r²SCAN+rVV10 run on clean Si(001)-(2×1) surface, band of the bend of SiH bonded to two Si and Sn (the lower in wavenumber of 2 such; one mode per cell) at the reacting site after the step SiH4(g) → SiH3* + H* (at the two atoms of one dimer (bare Si and bare Sn)), 2.4 nm² cell (remark: not checked against measurements; this method's intensities are noisy on Si and Ge, and weak ones by twofold or more; the product may have lower forms) finished: infrared intensity per cell for polarization perpendicular to the surface = 0.1 km/mol